Simulation summary

Formula	Space group	Method	Mass that the first step gives off as F2 [%]
Al3F17Sn2	No. 12	r²SCAN	5.9